Crystal	Space group	System	Theory	Remark	Result
AlGaRh₂Fe₂Ti₂	P4̄m2	neutral Ti-on-Fe antisite (Ti_Fe), cell size N_atoms = 32	r²SCAN	doubtful: the moment doesn't fit the electron count, so bands are partly filled on this k-mesh	M_tot per cell 2.222 μ_B; largest atomic spin magnetic moment 1.234 μ_B
TlRbS	P3m1	N replacing S (N_S), 1/9 substitution	r²SCAN	-	M_tot per cell 1 μ_B
reidite (ZrSiO4)	I41/a	Ir substituting for Zr, 1 in 8	GGA-PBEsol	-	M_tot per cell 1 μ_B; largest atomic spin magnetic moment 0.511 μ_B
Ga₂InTeSe₂	P3m1	P replacing Te (P_Te) (site 2 of 2), 1/8 substitution	DFT-LDA	doubtful	M_tot per cell 0.322 μ_B; largest atomic spin magnetic moment 0.069 μ_B
AlInCdSe₄	I4̄	P replacing Se (P_Se), 1/20 substitution	r²SCAN	-	M_tot per cell 1 μ_B; largest atomic spin magnetic moment 0.475 μ_B
Ni7Ag2	P-31m	neutral Ni vacancy (next to 6 Ag and 6 Ni), 27-atom cell	DFT-LDA	doubtful	M_tot per cell 11.13 μ_B
AuCrF₆	R3̄	Mn replacing Cr (Mn_Cr), 1/4 substitution	TM	-	M_tot per cell 5 μ_B; largest atomic spin magnetic moment 2.732 μ_B
BiInK₂Cl₆	R3	Ba replacing K (Ba_K) (site 2 of 2), 1/8 substitution	GGA-PBEsol	doubtful	M_tot per cell 0.247 μ_B; largest atomic spin magnetic moment 0.049 μ_B
H4MnO2Br2	C2/m	neutral Br vacancy, 36-atom cell	optB88-vdW	not the ground state	M_tot per cell 19 μ_B; largest atomic spin magnetic moment 4.380 μ_B
TiZr₃Hf₂N₆	C2/m	vanadium replacing Hf, 1/6 substitution	HSE	doubtful	M_tot per cell 0.203 μ_B
SeS	P212121	Sb substituting for Se (site 2 of 2), 1 in 16	DFT-LDA	-	M_tot per cell 1 μ_B; largest atomic spin magnetic moment 0.642 μ_B
SrPbTi2O6	P-1	neutral Li interstitial, 40-atom cell	r²SCAN	doubtful	M_tot per cell 0.148 μ_B; largest atomic spin magnetic moment 0.016 μ_B
thortveitite (Sc2Si2O7)	C2/m	Cr substituting for Si, 1 in 8	r2SCAN+rVV10	-	M_tot per cell 2 μ_B; largest atomic spin magnetic moment 1.617 μ_B
YAB (YAl3B4O12)	R32	Ge substituting for B (site 1 of 2), 1 in 8	MVS	-	M_tot per cell 1.001 μ_B
Ga₂BaB₂O₇	Cmcm	neutral vacant B site (Va_B), cell size N_atoms = 24	r²SCAN	-	M_tot per cell 3 μ_B; largest atomic spin magnetic moment 0.971 μ_B
In₅NP₄	I4̄	neutral vacant In site (Va_In) (next to 1 N), cell size N_atoms = 30	DFT-LDA	doubtful	M_tot per cell 0.000 μ_B; largest atomic spin magnetic moment 0.000 μ_B
VKS₂O₈	R3̄	neutral vacant S site (Va_S), cell size N_atoms = 36	r2SCAN+D3(BJ)	doubtful	M_tot per cell 0.000 μ_B; largest atomic spin magnetic moment 1.516 μ_B
ordered Zr₀.₇₅Ti₀.₂₅O₂	P4̄3m	Bi replacing Ti (Bi_Ti), 1/4 substitution	vdW-DF-C09	-	M_tot per cell 1 μ_B; largest atomic spin magnetic moment 0.188 μ_B
BaBOF₃	P2₁/c	Ni replacing B (Ni_B), 1/8 substitution	r²SCAN	doubtful: the cell isn't fully relaxed	M_tot per cell 3 μ_B; largest atomic spin magnetic moment 1.962 μ_B
ZrS₃	P2₁/m	Fe replacing S (Fe_S) (site 1 of 3), doped with 8.33% iron	rVV10	-	M_tot per cell 2 μ_B; largest atomic spin magnetic moment 2.132 μ_B
Al₂CaS₂Se₂	Cccm	neutral Al interstitial (Alᵢ), cell size N_atoms = 56	optB88-vdW	-	M_tot per cell 1 μ_B; largest atomic spin magnetic moment 0.410 μ_B
YCrO4F	C2/m	Br substituting for O (site 1 of 3), 1 in 16	GGA-PBEsol	-	M_tot per cell 1 μ_B; largest atomic spin magnetic moment 0.699 μ_B
AlLa₃BeS₇	P6₃	Sn replacing Al (Sn_Al), 1/4 substitution	GGA-PBEsol	-	M_tot per cell 0.978 μ_B; largest atomic spin magnetic moment 0.204 μ_B
orthorhombic MgSiN2	Pna21	Ir substituting for Mg, 1 in 8	DFT-LDA	-	M_tot per cell 1 μ_B; largest atomic spin magnetic moment 0.566 μ_B